Calculated properties

KTbS2 (R-3m), (10-14) surface plane | band alignment (HSE06, as a correction to r²SCAN+rVV10) (remark: 4f levels left out) | barrier height min(Φ_e, Φ_h) from GaAs at the HSE06 level 0.14 eV | HSE06 hole injection barrier from GaAs at the lowest-energy surface 0.14 eV | ΔE_c relative to GaAs (HSE06, most stable surface) 1.59 eV
BaTh31 (Pm-3m) | PBEsol | compression modulus 58 GPa
Cu2HgSnSe3S (Cm) | HSE06 | calculated bandgap 0.47 eV
Ni4HgSb12 (Im-3) | r²SCAN+rVV10 | calculated bandgap 0.00 eV
La2ZrO5 (C2/c) | HSE06 | average volume per atom 15.2 Å³/atom
delta-NiIn (Pm-3m), (110) surface plane | r2SCAN | r2SCAN-calculated adsorption energy E_ads for H2O -0.24 eV | r2SCAN-calculated adsorption energy E_ads for NH3 -0.47 eV | r²SCAN relative adsorption energy ΔΔE_ads(H2O − NH3) 0.23 eV
ScSbS3 (R-3m) | r²SCAN+D4 | interlayer slip barrier per unit area 1.17 meV/Å² | interlayer sliding barrier (at the harder gap if there are two) 1.28 meV/Å²
Dy4Cu3Ga (R-3m) | r2SCAN | E_form -0.36 eV/atom
AgGeSiP3 (Cm) | r2SCAN | mass density 4.15 g cm⁻³ | energy relative to competing phases 23 meV/atom | cohesive energy of the solid 3.68 eV/atom
MgCd3S4 (Pmn21), neutral S vacancy | r2SCAN | M_tot(with vacancy) − M_tot(pristine) 0.00 Bohr magnetons
Ba3Lu4O9 (R3) | r2SCAN | O vacancy formation energy E_vac at the surface 5.53 eV
Ca4Bi6O13 (Amm2), Li interstitial | the study of a defect (r²SCAN, against HSE06's band edges, with one trapped carrier's self-interaction removed) | E_f(defect) at E_F = (E_V + E_C)/2 for the most favorable chemical potentials 0.34 eV | interstitial E_f at E_F = E_g/2 (elemental chemical potential) -1.61 eV
Hf5ZrN6 (C2/m), dilute Pd solute | r2SCAN | Pd solution enthalpy 1.37 eV | solution energy of Pd at the solubility limit 1.86 eV | change in supercell volume due to one Pd atom 2.9 Å3
SrAl2S4 (Fddd), La on Sr's site | the study of a defect in HSE06 (with r²SCAN's lattice and size correction) | donor level below the CBM (HSE06) 1.02 eV | E_A − E_VBM of the defect (HSE06) 4.70 eV | deepest defect level from the nearest band edge (HSE06) 1.02 eV
Bi2TeS2 (R3m) | HSE06 | calculated bandgap 1.21 eV
ordered MgTe0.75Se0.25 (P-4m2) | HSE06+D3 | average volume per atom 30.1 Å³/atom
Sr5Sb3 (P63/mcm) | r2SCAN (remark: the magnetic order is undecided) | net spin moment 0.12 μB per atom
PdAu2Zn (I4/mmm) | r2SCAN | E_form -0.26 eV/atom
Ti2Co3Sn (P-3m1), (11-20) surface | r2SCAN | E_vac − E_F 4.40 eV
Hf (Fm-3m) | r2SCAN | mass density 13.21 g cm⁻³ | cohesive energy of the solid 6.28 eV/atom | DOS at the Fermi level 1.344 per eV per atom [experiment: Hf (P63/mmc): cohesive energy = 607 kJ/mol, or 6.29 eV per atom (atomisation enthalpy); Hf (hcp, P63/mmc): density = 13.36 g/cm³]
In2TeS2 (I41md) | an optimally tuned hybrid (PBE-based) | optimally tuned α_SR 35.0 % | spread of the WF selected for tuning 3.01 Å²
Nb5S8 (P312) | r2SCAN (remark: the magnetic order is undecided) | net spin moment 0.03 μB per atom
CaPr2Te4 (I-42d) | HSE06 (remark: 4f levels left out) | calculated E_g (direct) 1.73 eV | calculated band gap including spin-orbit coupling 1.43 eV
anti-ThCr2Si2-type Gd2BiO2, neutral O vacancy defect | r²SCAN+rVV10 | M_tot(with vacancy) − M_tot(pristine) 0.00 Bohr magnetons
ilmenite-type TlSbO3 | r²SCAN+rVV10 | exfoliation energy 17.1 meV/Å²
HfTeSe4 (P2/m) | the study of doping limits (r²SCAN+rVV10, against HSE06's band edges) | E_F − E_V at the p-type doping limit -0.26 eV
SrLaInO4 (Pca21) | r2SCAN | E_form -2.83 eV/atom
ScCrC2 (P63/mmc) | r²SCAN+rVV10 | E_form -0.41 eV/atom
MgGa2SnAs4 (I-4) | r2SCAN | compression modulus 62 GPa
Sr8Al7 (P213), (110) surface plane | r2SCAN | E_surf 0.65 J m-2
barium disilicate (Cmce) | r2SCAN | net spin moment 0.00 μB per atom
Zn2AlO2N (Cmc21) | DD-RSH-CAM | calculated fundamental gap at the DD-RSH-CAM level 4.38 eV